| Compound | Symmetry | Case | Functional | Remark | Substitutional energy [eV] |
|---|---|---|---|---|---|
| LaRhGa | P4/nmm, No. 129 | lead replacing gallium, 1 in 8 | PET-OMAD-S (machine-learned potential) | - | 0.73 |
| PdGaAl | I4mm | Sn substituting for Ga, 1 in 9 | DFT-HSE06 | - | 0.96 |
| BaSi4O9 | P-6c2, No. 188 | platinum replacing silicon (6-fold site), 1 in 8 | DFT (LDA) | doubtful: it includes the strain energy of another functional's geometry | 7.59 |
| IGZO | R3m, No. 160 | gold replacing zinc, 1 in 4 | DFT-HSE06 | - | 5.34 |
| cotunnite hafnium dioxide | - | lutetium replacing hafnium, 1 in 8 | DFT-HSE06 | doubtful: it includes the strain energy of another functional's geometry | 3.47 |
| Ge5Si11 | Cm, No. 8 | lead replacing silicon (site 11 of 11), 1 in 22 | SevenNet-0 (machine-learned potential) | - | 1.58 |
| Cs3PtH5 | P4/mbm, No. 127 | lithium replacing platinum, 1 in 4 | DFT-PBEsol | - | 3.24 |
| Y4ScSe7 | Cm, No. 8 | sulfur replacing selenium (site 5 of 7), 1 in 21 | r²SCAN+SOC | doubtful: it includes the strain energy of another functional's geometry | -0.37 |
| chalcopyrite ZnGeAs2 | I-42d | Ag substituting for Ge, 1 in 8 | DFT-HSE06 | doubtful: it includes the strain energy of another functional's geometry | 2.59 |
| SnGe4 | C2/m | Sb substituting for Sn, 1 in 6 | DFT (LDA) | doubtful: it includes the strain energy of another functional's geometry | 0.31 |
| lead sulphide | P63/mmc, No. 194 | tin replacing lead, 1 in 18 | DFT-HSE06 | doubtful: it includes the strain energy of another functional's geometry | 0.49 |
| MgRh4Zn2Ge | P4/mmm | Au substituting for Zn (site 2 of 2), 1 in 8 | DFT-r2SCAN | - | 1.34 |
| Mg3Cd3S4Te2 | Cm | In substituting for Mg (site 1 of 3), 1 in 9 | r²SCAN+rVV10+SOC | doubtful: it includes the strain energy of another functional's geometry | 2.57 |
| Ca3Pt3Cu | Cmcm | Au substituting for Cu, 1 in 6 | DFT-r2SCAN | - | -0.45 |
| Sr2IrAuC | P4/mmm, No. 123 | potassium replacing strontium, 1 in 12 | DFT-r2SCAN | - | 1.67 |
| CaLaZnIn | F-43m, No. 216 | gallium replacing indium, 1 in 8 | r²SCAN+SOC | doubtful: it includes the strain energy of another functional's geometry | 0.03 |
| Zr2PdNiCu2In2 | P-4m2 | Ag substituting for Ni, 1 in 4 | DFT-PBEsol | - | 0.58 |
| Ba2AlTaO6 | R-3m | Zn substituting for Al (site 1 of 2), 1 in 4 | DFT-r2SCAN | - | 5.86 |
| Ba3Mg2Zn | P4/mmm, No. 123 | cadmium replacing zinc, 1 in 4 | DFT-r2SCAN | - | -0.38 |
| Mg5IrPd4 | P4/mmm | Cu substituting for Ir, 1 in 4 | SOGGA | doubtful: it includes the strain energy of another functional's geometry | 0.06 |
| CaYSe2 | P4/mmm, No. 123 | lead replacing calcium, 1 in 8 | r²SCAN-L | doubtful: it includes the strain energy of another functional's geometry | 3.70 |
| EuIrAl4Si2 | P4/mmm | Ni substituting for Ir, 1 in 4 | MACE-MPA-0 (machine-learned potential) | - | 1.12 |
| YCuMnTe3 | Cmcm, No. 63 | gallium replacing manganese, 1 in 6 | DFT (LDA) | doubtful: it includes the strain energy of another functional's geometry | -0.65 |
| C15 ZrMo2 | Fd-3m, No. 227 | scandium replacing zirconium, 1 in 8 | OFR2 | doubtful: it includes the strain energy of another functional's geometry | 0.37 |
| AuCu2GaTe4 | I-42m | Zn substituting for Ga, 1 in 4 | DFT-r2SCAN | - | 0.37 |
| Ca2NiZn7 | C222, No. 21 | gold replacing zinc (site 2 of 5), 1 in 21 | DFT-HSE06 | doubtful | -0.52 |
| W3CrB4 | P1 | C substituting for B (site 4 of 4), 1 in 16 | PET-MAD-S 1.6 (machine-learned potential) | - | 2.32 |
| Zr4S2Se5Te | P3m1, No. 156 | arsenic replacing sulfur (site 1 of 2), 1 in 6 | DFT (LDA) | doubtful: it includes the strain energy of another functional's geometry | 2.45 |
| Ta2W2S7Te | P3m1, No. 156 | aluminum replacing tungsten (next to 3 S and 3 Te), 1 in 8 | PET-OMat-S (machine-learned potential) | doubtful: it includes the strain energy of another functional's geometry | 1.63 |
| Y2ScInN4 | Pmm2, No. 25 | carbon replacing nitrogen (next to 3 In, 2 Sc and 1 Y), 1 in 16 | DFT-HSE06 | doubtful: it includes the strain energy of another functional's geometry | 3.75 |
| Cr23C6 | Fm-3m, No. 225 | manganese replacing chromium (3-fold site), 1 in 23 | DFT-HSE06 | - | 0.93 |
| Cs2Li3At5 | C2/m, No. 12 | manganese replacing lithium (6-fold site), 1 in 9 | DFT-r2SCAN | - | 2.89 |